1. hydroxylated α-cristobalite SiO2(101) (single silanols, 4.9 OH/nm²), Ga atom (bonded to 3 C, and to O of the surface) of intact adsorbed Ga(iPr)3, coverage = 0.61/nm2: r2SCAN+rVV10 Ga-C bond length (min) 1.99 Å, longest Ga-C bond distance 2.01 Å, adsorbate–surface Ga–O bond length 2.19 Å, height relative to the topmost heavy atom of the surface before adsorption 2.0 Å